Relaxed structures from a DFT study of F on O's site in amorphous Ga-Zn oxide (Ga:Zn = 5:1)

They can include metastable forms and reference structures, such as a clean host or a free molecule. Learned potentials proposed many of the starting structures, and made any amorphous part.

A periodic cell (FGa60O101Zn12, charge +1), relaxed in r2SCAN:
174
Lattice="12.8269 0 0 0 12.8269 0 0 0 12.8269" pbc="T T T"
O 5.333 6.071 0.136
O 8.123 5.158 0.164
Ga 1.556 4.064 0.316
O 2.446 8.668 0.265
Ga 5 12.761 0.28
Ga 8.421 9.033 0.411
Ga 6.34 4.57 0.472
O 10.244 8.836 0.746
O 6.716 2.766 0.773
Ga 3.84 9.79 0.776
Ga 1.255 11.731 0.811
O 0.016 10.315 0.872
O 11.293 1.042 0.999
O 12.477 4.797 0.965
O 12.753 7.626 1.129
Ga 5.727 7.578 1.341
Ga 11.008 10.491 1.286
O 3.703 0.703 1.402
O 2.206 5.528 1.388
Ga 0.245 1.802 1.476
O 6.327 12.531 1.525
Ga 3.558 2.49 1.552
Ga 1.2 9.005 1.603
O 9.278 11.193 1.627
O 7.449 8.22 1.795
O 2.447 10.745 1.79
Ga 8.695 4.863 1.897
O 1.788 2.935 2.021
Zn 7.041 1.393 2.115
Ga 0.643 6.252 2.08
O 0.866 0.155 2.188
O 4.933 9.471 2.257
O 9.704 3.391 2.394
O 4.555 3.83 2.413
Ga 11.381 4.397 2.425
O 6.956 5.035 2.427
O 10.119 5.94 2.361
Ga 10.423 1.627 2.518
Ga 3.572 5.466 2.584
O 4.755 6.814 2.715
Zn 5.658 11.237 2.808
O 12.08 2.696 2.855
O 1.586 7.772 3.04
O 8.789 0.828 3.07
O 11.641 10.672 3.133
Ga 8.798 11.789 3.269
Zn 2.8 12.805 3.41
O 12.481 5.544 3.533
Ga 7.697 8.902 3.523
Ga 12.608 12.176 3.54
Ga 6.013 4.021 3.641
O 7.33 10.73 3.68
O 6.896 2.437 3.772
Zn 4.573 8.439 3.829
O 11.308 0.583 3.9
Ga 10.588 6.911 3.851
Zn 1.804 3.395 4.024
O 9.421 8.429 3.976
O 4.29 11.743 4.059
O 2.92 1.812 4.321
O 2.92 5.08 4.304
O 11.88 8.17 4.261
Ga 10.763 9.709 4.531
O 6.409 8.291 4.65
Ga 8.35 1.801 4.742
Ga 0.799 7.734 4.705
O 1.153 12.146 4.73
O 9.615 11.19 4.816
Ga 11.837 2.004 4.994
O 0.25 3.359 5.205
O 5.631 4.8 5.312
O 10.516 5.686 5.284
O 3.66 7.703 5.305
O 10.014 2.529 5.383
Ga 12.322 5.037 5.598
Ga 4.014 5.885 5.571
O 8.032 0.315 5.724
O 1.366 9.143 5.802
Ga 4.793 11.754 5.783
Ga 3.454 1.764 6.045
O 0.66 6.419 6.016
Ga 8.247 11.241 6.13
O 4.9 0.703 6.303
F 7.271 2.813 6.259
Ga 6.967 8.121 6.376
O 11.232 9.829 6.386
Ga 0.877 12.713 6.44
O 12.11 0.826 6.484
O 7.644 6.411 6.536
Ga 3.113 8.983 6.534
O 8.391 9.301 6.609
O 6.422 11.232 6.634
Ga 6.962 4.653 6.772
Ga 9.489 6.024 6.829
O 3.943 10.543 6.863
Zn 6.67 0.845 6.971
Ga 0.119 9.742 7.003
O 2.227 0.85 7.124
Zn 10.532 0.105 7.193
Ga 10.06 3.121 7.175
O 11.653 4.117 7.276
O 3.254 3.082 7.353
O 8.812 4.414 7.429
O 4.154 5.945 7.416
Ga 9.977 8.917 7.483
O 5.651 8.518 7.595
O 0.835 11.306 7.63
O 9.26 11.663 7.683
Zn 1.116 7.115 7.832
O 10.39 7.209 7.755
O 2.817 8.121 8.125
O 9.861 1.655 8.244
Ga 4.194 4.324 8.249
Ga 5.702 10.368 8.165
O 6.071 4.207 8.357
O 0.012 8.649 8.449
Ga 2.359 1.813 8.731
Ga 4.495 7.525 8.697
O 6.925 0.771 8.801
Ga 12.647 4.149 8.849
O 1.061 5.51 8.824
O 10.06 9.502 9.28
O 7.195 10.131 9.313
Ga 8.821 10.909 9.326
O 4.733 11.537 9.307
Ga 8.594 1.019 9.443
O 0.918 2.783 9.512
Ga 1.21 11.479 9.461
O 1.529 0.408 9.773
Zn 5.322 0.472 9.788
O 3.914 1.828 9.808
Ga 11.808 9.281 9.827
O 3.518 4.444 9.973
Ga 6.561 4.974 9.99
O 5.476 6.489 9.991
O 12.28 11.088 9.963
O 11.386 4.398 10.111
O 8.32 5.384 10.199
O 4.819 8.911 10.185
Zn 9.58 3.885 10.41
Ga 2.049 5.508 10.357
O 2.173 10.256 10.41
O 9.009 12.324 10.465
O 8.358 2.422 10.607
Ga 3.972 10.515 10.602
O 2.863 7.065 10.862
O 11.5 1.032 10.963
Ga 0.534 1.519 10.962
Zn 6.727 9.233 10.974
Ga 4.228 3.104 11.093
O 5.973 3.792 11.335
O 12.482 8.434 11.272
Zn 1.632 8.557 11.329
Ga 11.873 12.085 11.44
Ga 4.607 7.204 11.53
O 5.731 0.913 11.705
O 0.887 5 11.653
Ga 8.804 6.307 11.715
O 8.014 7.924 11.796
Ga 11.789 4.744 11.948
Ga 7.223 2.007 12.002
O 10.645 6.313 12.021
O 0.704 12.562 12.138
Ga 10.399 1.731 12.338
O 10.387 3.527 12.316
O 7.702 10.472 12.328
O 4.245 11.198 12.361
O 10.614 11.283 12.395
Ga 8.831 11.905 12.494
O 0.626 2.453 12.571
O 3.345 3.316 12.682
Ga 11.485 7.793 12.687
O 5.177 8.574 12.679
O 8.713 0.924 12.773

A periodic cell (FGa60O101Zn12, charge +1), relaxed in HSE06:
174
Lattice="12.8269 0 0 0 12.8269 0 0 0 12.8269" pbc="T T T"
O 5.354 6.068 0.121
O 8.14 5.161 0.164
Ga 1.546 4.063 0.323
O 2.439 8.674 0.261
Ga 4.998 12.755 0.28
Ga 6.362 4.568 0.443
Ga 8.425 9.03 0.406
O 10.247 8.839 0.73
O 6.725 2.765 0.758
Ga 3.837 9.783 0.775
Ga 1.252 11.728 0.831
O 0.011 10.318 0.894
O 11.296 1.042 1.012
O 12.475 4.802 0.959
O 12.756 7.627 1.119
Ga 5.73 7.567 1.327
Ga 11.005 10.488 1.289
O 3.709 0.715 1.387
O 2.195 5.519 1.404
Ga 0.248 1.801 1.483
Ga 3.554 2.495 1.536
O 6.312 12.541 1.535
Ga 1.201 9.006 1.6
O 9.28 11.189 1.622
O 7.443 8.226 1.785
O 2.439 10.728 1.787
Ga 8.696 4.859 1.898
O 1.792 2.93 2.023
Zn 7.039 1.397 2.118
Ga 0.638 6.26 2.079
O 0.863 0.153 2.199
O 4.928 9.474 2.252
O 9.711 3.394 2.39
O 4.546 3.819 2.425
Ga 11.383 4.402 2.417
O 6.956 5.02 2.41
O 10.111 5.935 2.372
Ga 10.433 1.637 2.525
Ga 3.572 5.455 2.583
O 4.752 6.806 2.694
O 12.083 2.706 2.84
Zn 5.652 11.235 2.813
O 1.566 7.777 3.039
O 8.8 0.827 3.071
O 11.626 10.691 3.14
Ga 8.796 11.787 3.259
Zn 2.797 12.817 3.447
O 12.468 5.557 3.523
Ga 7.701 8.904 3.512
Ga 12.603 12.183 3.548
Ga 6.016 4.019 3.63
O 7.334 10.726 3.66
O 6.91 2.445 3.77
Ga 10.59 6.913 3.848
Zn 4.596 8.422 3.819
O 11.322 0.606 3.907
Zn 1.806 3.396 4.03
O 9.422 8.431 3.966
O 4.293 11.754 4.071
O 2.929 5.082 4.305
O 11.872 8.178 4.255
O 2.903 1.811 4.358
Ga 10.754 9.713 4.526
O 6.426 8.291 4.646
Ga 8.352 1.793 4.738
Ga 0.784 7.741 4.703
O 1.138 12.149 4.746
O 9.602 11.189 4.808
Ga 11.831 2.01 5.016
O 0.229 3.373 5.192
O 5.64 4.809 5.295
O 10.517 5.702 5.29
O 3.676 7.704 5.303
O 10.006 2.523 5.393
Ga 12.311 5.043 5.601
Ga 4.023 5.888 5.561
O 8.018 0.317 5.718
O 1.367 9.132 5.81
Ga 4.792 11.747 5.792
O 0.647 6.423 6.008
Ga 3.446 1.754 6.073
Ga 8.249 11.249 6.13
O 4.886 0.69 6.318
F 7.257 2.821 6.258
Ga 6.975 8.129 6.372
O 11.236 9.824 6.376
O 12.111 0.831 6.493
O 7.639 6.416 6.531
Ga 3.115 8.972 6.531
Ga 0.873 12.718 6.453
O 8.395 9.306 6.606
O 6.423 11.225 6.629
Ga 6.955 4.661 6.763
Ga 9.477 6.033 6.823
O 3.949 10.528 6.858
Zn 6.661 0.857 6.964
Ga 0.119 9.746 7
O 2.214 0.854 7.147
Zn 10.532 0.129 7.223
Ga 10.052 3.132 7.176
O 11.652 4.109 7.279
O 3.264 3.068 7.377
O 8.806 4.422 7.409
O 4.158 5.94 7.402
Ga 9.979 8.924 7.477
O 5.664 8.519 7.597
O 0.822 11.309 7.636
O 9.264 11.669 7.676
Zn 1.113 7.11 7.829
O 10.361 7.216 7.759
O 2.828 8.103 8.116
Ga 4.192 4.332 8.247
Ga 5.713 10.367 8.164
O 9.846 1.675 8.254
O 6.068 4.223 8.35
O 0.006 8.649 8.438
Ga 4.506 7.527 8.689
O 6.92 0.776 8.794
Ga 2.357 1.815 8.752
O 1.046 5.512 8.836
Ga 12.64 4.147 8.856
O 10.074 9.519 9.265
O 7.209 10.13 9.302
Ga 8.827 10.915 9.313
O 4.751 11.525 9.312
Ga 8.579 1.024 9.445
O 0.907 2.776 9.514
Ga 1.216 11.481 9.464
O 1.525 0.407 9.788
Zn 5.321 0.473 9.793
O 3.903 1.826 9.838
Ga 11.814 9.282 9.819
O 3.505 4.447 9.961
Ga 6.556 4.976 9.987
O 5.466 6.485 9.984
O 12.297 11.081 9.978
O 11.38 4.395 10.112
O 8.312 5.378 10.21
O 4.829 8.905 10.188
Zn 9.572 3.877 10.431
Ga 2.041 5.509 10.361
O 2.189 10.258 10.393
O 9.006 12.326 10.452
O 8.341 2.417 10.612
Ga 3.984 10.508 10.604
O 2.859 7.056 10.873
O 11.512 1.018 10.979
Ga 0.534 1.519 10.97
Zn 6.747 9.226 10.957
Ga 4.218 3.127 11.092
O 5.958 3.807 11.331
O 12.479 8.436 11.264
Zn 1.636 8.564 11.325
Ga 4.604 7.201 11.524
Ga 11.896 12.076 11.453
O 5.754 0.884 11.709
O 0.886 4.984 11.652
Ga 8.812 6.308 11.711
O 8.021 7.919 11.795
Ga 11.787 4.744 11.943
Ga 7.236 1.971 12.012
O 10.65 6.315 12.017
O 0.718 12.551 12.153
Ga 10.416 1.718 12.349
O 10.4 3.511 12.309
O 7.72 10.466 12.318
O 4.249 11.189 12.363
O 10.625 11.291 12.401
Ga 8.845 11.895 12.482
O 0.631 2.444 12.581
O 3.336 3.329 12.68
Ga 11.49 7.795 12.68
O 5.16 8.56 12.681
O 8.729 0.909 12.762

A periodic cell (FGa60O101Zn12, charge -1), relaxed in r2SCAN:
174
Lattice="12.8269 0 0 0 12.8269 0 0 0 12.8269" pbc="T T T"
O 5.389 6.063 0.064
O 8.134 5.108 0.21
Ga 5.074 12.752 0.207
Ga 1.512 4.089 0.332
O 2.42 8.744 0.266
Ga 6.335 4.53 0.474
Ga 8.429 9.182 0.527
O 10.271 8.82 0.646
O 6.707 2.716 0.722
Ga 3.847 9.807 0.834
O 11.283 1.013 0.939
O 12.812 10.357 0.871
Ga 1.272 11.753 0.861
O 12.493 4.85 1.016
O 12.746 7.641 1.125
O 3.747 0.732 1.24
Ga 5.785 7.496 1.306
Ga 10.966 10.442 1.318
Ga 0.211 1.784 1.446
O 2.184 5.556 1.375
Ga 3.552 2.491 1.481
O 6.316 12.449 1.532
Ga 1.17 9.027 1.605
O 7.42 8.262 1.837
O 9.163 10.766 1.824
O 2.419 10.748 1.857
O 1.784 2.912 2.001
Ga 8.636 4.788 1.977
Zn 6.963 1.342 2.09
Ga 0.613 6.259 2.104
O 0.868 0.172 2.235
Ga 10.366 1.56 2.431
O 4.507 3.825 2.386
Ga 11.328 4.366 2.393
O 6.863 4.986 2.376
O 10.056 5.875 2.421
O 4.898 9.57 2.35
O 9.62 3.308 2.516
Ga 3.564 5.463 2.555
O 4.716 6.844 2.649
O 12.051 2.68 2.822
Zn 5.6 11.298 2.913
O 8.731 0.778 2.989
O 1.562 7.796 3.038
O 11.641 10.645 3.153
Ga 8.718 11.766 3.283
O 12.402 5.564 3.551
Ga 7.684 8.882 3.58
Ga 12.575 12.168 3.551
Zn 2.705 12.796 3.595
Ga 5.999 3.971 3.663
O 11.254 0.562 3.824
O 6.665 2.267 3.764
Zn 4.608 8.414 3.833
Ga 10.607 6.832 3.916
O 7.27 10.72 3.879
Zn 1.861 3.406 3.982
O 9.415 8.381 3.996
O 2.798 5.163 4.24
O 11.877 8.15 4.248
O 4.298 11.892 4.19
O 2.918 1.813 4.385
Ga 10.732 9.671 4.517
Ga 8.364 2.139 4.626
F 8.092 4.12 4.718
Ga 0.802 7.766 4.713
O 6.432 8.14 4.675
Ga 11.891 2.041 4.843
O 9.592 11.205 4.838
O 1.093 12.147 4.779
O 0.313 3.379 5.137
O 5.413 4.775 5.245
O 10.171 2.632 5.34
O 3.621 7.741 5.3
O 10.562 5.692 5.412
Ga 3.911 5.895 5.547
Ga 12.38 5.03 5.618
O 8.246 0.697 5.787
O 1.348 9.197 5.807
Ga 4.861 11.901 5.906
O 0.7 6.447 6.024
Ga 3.468 1.771 6.105
Ga 8.175 11.016 6.082
O 12.002 0.846 6.347
Ga 6.968 7.852 6.405
O 11.186 9.709 6.369
O 4.979 0.824 6.485
Ga 3.107 9.049 6.52
Ga 0.76 12.781 6.483
Zn 10.084 0.257 6.615
Ga 6.858 4.195 6.615
O 7.575 6.117 6.647
O 8.359 9.114 6.592
O 6.444 11.216 6.631
Zn 6.784 1.652 6.856
Ga 9.415 5.855 6.911
O 3.989 10.577 6.888
Ga 0.07 9.773 6.996
O 2.206 0.82 7.142
Ga 10.321 3.03 7.155
O 11.86 4.087 7.295
O 3.171 3.092 7.396
O 3.987 5.965 7.409
Ga 9.961 8.789 7.488
O 9.221 11.586 7.518
O 5.66 8.451 7.582
O 0.725 11.346 7.661
O 9.103 4.243 7.785
Zn 1.143 7.145 7.837
O 10.247 7.088 7.884
O 2.807 8.205 8.13
Ga 5.721 10.323 8.14
O 10.016 1.556 8.185
Ga 4.136 4.353 8.251
O 5.971 4.238 8.412
O 12.812 8.664 8.433
O 7.008 0.975 8.669
Ga 4.455 7.513 8.661
Ga 2.358 1.805 8.752
Ga 12.675 4.177 8.94
O 1.009 5.599 8.912
O 10.071 9.511 9.241
Ga 8.829 10.922 9.16
Ga 8.675 1.113 9.345
O 7.232 10.08 9.264
O 4.83 11.548 9.309
Ga 1.163 11.493 9.484
Zn 5.433 0.528 9.639
O 0.95 2.804 9.561
O 1.5 0.416 9.791
O 3.923 1.801 9.824
Zn 9.452 4.104 9.777
Ga 11.799 9.287 9.828
O 3.46 4.465 9.986
Ga 6.482 5.028 9.982
O 5.389 6.521 9.989
O 12.284 11.066 10.107
O 11.329 4.243 10.161
O 8.209 5.516 10.245
O 4.85 8.939 10.228
O 9.002 12.335 10.316
Ga 2.025 5.552 10.424
O 2.209 10.294 10.373
O 8.612 2.472 10.636
Ga 4.013 10.562 10.602
O 2.836 7.112 10.899
Zn 6.81 9.217 10.947
O 11.5 1.024 10.976
Ga 0.513 1.538 10.968
Ga 4.204 3.127 11.064
O 12.502 8.399 11.237
O 5.984 3.748 11.304
Zn 1.635 8.632 11.325
Ga 4.59 7.29 11.526
O 5.897 0.809 11.609
Ga 11.869 12.104 11.566
O 0.816 5.005 11.66
Ga 8.761 6.32 11.808
Ga 7.268 2.058 11.909
O 7.981 7.955 11.94
Ga 11.707 4.707 11.972
O 10.624 6.304 11.985
Ga 8.769 11.976 12.182
O 0.719 12.59 12.194
Ga 10.355 1.815 12.258
O 7.691 10.524 12.279
O 4.241 11.193 12.372
O 10.526 11.388 12.511
O 0.622 2.467 12.571
O 3.32 3.375 12.645
Ga 11.506 7.758 12.648
O 8.706 0.919 12.708
O 10.499 3.534 12.685
O 5.133 8.576 12.767

A periodic cell (FGa60O101Zn12, charge -1), relaxed in HSE06:
174
Lattice="12.8269 0 0 0 12.8269 0 0 0 12.8269" pbc="T T T"
O 5.412 6.063 0.048
O 8.149 5.13 0.221
Ga 5.081 12.747 0.194
Ga 1.495 4.089 0.338
O 2.411 8.753 0.262
Ga 6.362 4.532 0.445
Ga 8.432 9.188 0.522
O 10.273 8.829 0.63
O 6.727 2.718 0.701
Ga 3.844 9.801 0.832
O 12.806 10.359 0.894
Ga 1.268 11.751 0.888
O 11.295 1.018 0.972
O 12.478 4.845 1.012
O 12.747 7.641 1.114
O 3.754 0.755 1.177
Ga 5.788 7.484 1.29
Ga 10.962 10.441 1.323
O 2.166 5.545 1.393
Ga 0.221 1.786 1.473
Ga 3.545 2.498 1.459
O 6.298 12.463 1.539
Ga 1.171 9.027 1.603
O 7.412 8.271 1.825
O 9.163 10.752 1.832
O 2.411 10.73 1.857
O 1.787 2.906 2.009
Ga 8.635 4.794 1.989
Zn 6.966 1.351 2.085
Ga 0.601 6.266 2.102
O 0.864 0.166 2.259
O 4.887 9.576 2.347
O 4.49 3.813 2.395
Ga 11.332 4.373 2.404
O 6.857 4.967 2.356
O 10.049 5.874 2.446
Ga 10.373 1.57 2.455
O 9.643 3.317 2.479
Ga 3.56 5.455 2.553
O 4.713 6.835 2.627
O 12.055 2.688 2.836
Zn 5.587 11.299 2.912
O 8.737 0.78 2.986
O 1.539 7.801 3.039
O 11.626 10.661 3.16
Ga 8.71 11.768 3.275
O 12.398 5.574 3.546
Ga 5.992 3.969 3.65
Ga 7.687 8.889 3.563
Ga 12.561 12.173 3.566
Zn 2.677 12.786 3.676
O 11.261 0.579 3.841
O 6.663 2.272 3.759
Zn 4.631 8.396 3.82
Ga 10.601 6.836 3.926
O 7.266 10.72 3.863
Zn 1.866 3.406 3.994
O 9.412 8.386 3.992
O 2.81 5.162 4.243
O 11.866 8.156 4.249
O 4.29 11.889 4.202
O 2.89 1.804 4.428
Ga 10.722 9.676 4.512
Ga 8.352 2.153 4.634
F 8.114 4.12 4.668
Ga 0.786 7.772 4.712
O 6.45 8.14 4.667
O 9.574 11.2 4.828
O 1.062 12.142 4.811
Ga 11.887 2.056 4.859
O 0.304 3.395 5.134
O 5.424 4.79 5.225
O 10.166 2.637 5.347
O 3.641 7.741 5.298
O 10.569 5.706 5.425
Ga 3.922 5.898 5.538
Ga 12.377 5.037 5.628
O 8.239 0.712 5.78
O 1.351 9.188 5.814
Ga 4.862 11.887 5.911
O 0.692 6.454 6.018
Ga 3.454 1.758 6.137
Ga 8.176 11.001 6.077
O 11.996 0.864 6.359
Ga 6.979 7.851 6.395
O 11.193 9.713 6.359
O 4.962 0.807 6.484
Ga 3.112 9.036 6.518
Ga 0.74 12.794 6.511
Zn 10.065 0.275 6.615
Ga 6.854 4.204 6.608
O 7.584 6.119 6.637
O 8.367 9.111 6.586
O 6.446 11.202 6.618
Zn 6.77 1.636 6.855
Ga 9.419 5.859 6.921
O 4 10.557 6.884
Ga 0.074 9.779 6.992
O 2.186 0.824 7.173
Ga 10.321 3.038 7.16
O 11.869 4.078 7.297
O 3.18 3.077 7.423
O 3.994 5.954 7.395
Ga 9.969 8.799 7.48
O 9.222 11.583 7.5
O 5.678 8.444 7.581
O 0.713 11.35 7.673
O 9.118 4.254 7.792
Zn 1.139 7.14 7.838
O 10.235 7.102 7.884
O 2.822 8.185 8.121
Ga 5.732 10.318 8.136
O 9.996 1.567 8.182
Ga 4.134 4.357 8.254
O 5.966 4.245 8.412
O 12.812 8.667 8.421
Ga 4.471 7.502 8.643
O 6.997 0.941 8.654
Ga 2.357 1.806 8.78
Ga 12.677 4.175 8.942
O 1.008 5.597 8.92
Ga 8.837 10.929 9.141
O 10.087 9.53 9.223
O 7.248 10.081 9.248
Ga 8.655 1.118 9.334
O 4.841 11.529 9.309
Ga 1.172 11.494 9.491
Zn 5.429 0.52 9.65
O 0.938 2.793 9.571
O 1.504 0.412 9.815
Zn 9.446 4.101 9.791
Ga 11.806 9.286 9.818
O 3.918 1.802 9.854
O 3.444 4.465 9.979
Ga 6.477 5.026 9.983
O 5.374 6.511 9.979
O 11.328 4.27 10.147
O 12.303 11.055 10.122
O 4.867 8.93 10.233
O 8.198 5.516 10.258
O 9.006 12.337 10.293
Ga 2.017 5.553 10.432
O 2.225 10.291 10.358
O 8.545 2.484 10.591
Ga 4.025 10.549 10.603
O 2.832 7.103 10.915
Zn 6.834 9.22 10.931
O 11.518 1.006 10.997
Ga 0.519 1.533 10.986
Ga 4.192 3.149 11.068
O 12.497 8.402 11.23
O 5.963 3.766 11.309
Zn 1.637 8.635 11.321
Ga 4.588 7.29 11.516
O 5.93 0.785 11.605
Ga 11.893 12.087 11.579
O 0.81 4.994 11.662
Ga 8.765 6.328 11.805
Ga 7.284 2.041 11.904
O 7.991 7.962 11.935
Ga 11.699 4.711 11.961
O 10.625 6.311 11.985
Ga 8.788 11.977 12.151
O 0.731 12.576 12.214
Ga 10.397 1.791 12.29
O 7.713 10.53 12.269
O 4.254 11.181 12.369
O 10.537 11.404 12.522
O 0.625 2.454 12.591
O 3.303 3.398 12.642
O 10.49 3.523 12.624
Ga 11.507 7.764 12.642
O 8.734 0.918 12.674
O 5.113 8.561 12.771
